Computed values

transition-state theory on r²SCAN+rVV10 predicts that the reaction O-[C3H9Si]* + Ir(acac)3 → O-Ir(acac)2* + [C3H9Si]acac (Ir(acac)3 = tris(acetylacetonato)iridium) at a full inhibitor layer of (dimethylamino)trimethylsilane (bound by SiMe3(NMe2) + H* → SiC3H9* + C2H7N; 2.8 per nm²) on amorphous SiO2 with 4.1 OH per nm² (1.45 nm² cell, gas at 10 Pa) (remark: not checked against measurements; crowded by its periodic images; from a constrained structure, not a true saddle; one patch of a glass that a learned potential made; the final products' energy is unknown; the slab has a lower form; with estimated vibrations) has a log10 of the net rate per site in s⁻¹, ignoring competing reactions (150 °C) of -55.7, a log10 of the net rate per site in s⁻¹, ignoring competing reactions (250 °C) of -46.0 and a log10 of the net rate per site in s⁻¹, ignoring competing reactions (350 °C) of -39.3. transition-state theory on optB88-vdW//r²SCAN+rVV10 gives the reaction SiMe3(OMe) → C4H11OSi* + H* (by C-H scission; SiMe3(OMe) = methoxytrimethylsilane) on clean tungsten (110) surface (1.13 nm² cell, gas at 10 Pa) (remark: r2SCAN+rVV10 missed its lab check on sticking probabilities; assumes that the H is carried off) a log10 of the net rate per site in s⁻¹, ignoring competing reactions (150 °C) of 4.2, a log10 of the net rate per site in s⁻¹, ignoring competing reactions (250 °C) of 3.3, a log10 of the net rate per site in s⁻¹, ignoring competing reactions (350 °C) of 2.6 and a log10 of the net rate per site in s⁻¹, ignoring competing reactions (450 °C) of 2.1. transition-state theory on optB88-vdW//r²SCAN+rVV10 predicts that the reaction [C2H3O2]* + HfI4 → I* + [C2H3O2]HfI3 at a full inhibitor layer of acetic acid (bound by AcOH + NH2* → C2H3O2* + NH3; 4.3 per nm²) on NH2/NH-terminated amorphous Si3N4 (4.3 NH2/nm², 4.3 NH/nm²) (1.16 nm² cell, gas at 10 Pa) (remark: not checked against measurements; its edge-sharing tetrahedra may be unusually reactive; one patch of a glass that a learned potential made; the slab has a lower form; with estimated vibrations) has a log10 of the net rate per site in s⁻¹, ignoring competing reactions (150 °C) of -19.2, a log10 of the net rate per site in s⁻¹, ignoring competing reactions (250 °C) of -15.2 and a log10 of the net rate per site in s⁻¹, ignoring competing reactions (350 °C) of -13.1. transition-state theory on optB88-vdW//r²SCAN+rVV10 gives the reaction Mo(C6H6)2 → Mo(C6H6)* + C6H6 at a full inhibitor layer of acetic acid (bound by AcOH + OH* → C2H3O2* + H2O; 5.4 per nm²) on OH-terminated amorphous Al2O3 (7.2 OH nm⁻²) (1.11 nm² cell, gas at 10 Pa) (remark: not checked against measurements; a structure isn't fully relaxed; from a constrained structure, not a true saddle; one patch of a glass that a learned potential made; the reference layer relaxed to a lower form; the separated products may be too high; the slab has a lower form; the true top may be higher; with estimated vibrations) a log10 of the net rate per site in s⁻¹, ignoring competing reactions (150 °C) of -35.6, a log10 of the net rate per site in s⁻¹, ignoring competing reactions (250 °C) of -28.6 and a log10 of the net rate per site in s⁻¹, ignoring competing reactions (350 °C) of -23.8. transition-state theory on rev-vdW-DF2//r²SCAN+rVV10 gives the reaction O-H* + PCl3 → O-PCl2* + HCl on OH-terminated amorphous HfO2 (6.7 OH nm⁻²) (1.19 nm² cell, gas at 10 Pa) (remark: this method missed its lab check on sticking probabilities; one patch of a glass that a learned potential made; other bonds change too; the adsorbed product is no minimum; with estimated vibrations) a log10 of the net rate per site in s⁻¹, ignoring competing reactions (150 °C) of 0.7, a log10 of the net rate per site in s⁻¹, ignoring competing reactions (250 °C) of 0.3, a log10 of the net rate per site in s⁻¹, ignoring competing reactions (350 °C) of 0.1 and a log10 of the net rate per site in s⁻¹, ignoring competing reactions (450 °C) of -0.1. transition-state theory on r²SCAN+rVV10 predicts that the reaction Ru(EtCp)2 → C14H17Ru* + H* (by C-H scission; Ru(EtCp)2 = bis(ethylcyclopentadienyl)ruthenium) at a full inhibitor layer of trimethoxy(propyl)silane (bound by Si(nPr)(OMe)3 → SiC6H15O3* + ½ H2; 1.9 per nm²), less one molecule per cell, on clean ruthenium (0001) surface (1.57 nm² cell, gas at 10 Pa) (remark: not checked against measurements; assumes that the H is carried off; with estimated vibrations) has a log10 of the net rate per site in s⁻¹, ignoring competing reactions (150 °C) of 4.2, a log10 of the net rate per site in s⁻¹, ignoring competing reactions (250 °C) of 4.1 and a log10 of the net rate per site in s⁻¹, ignoring competing reactions (350 °C) of 4.1.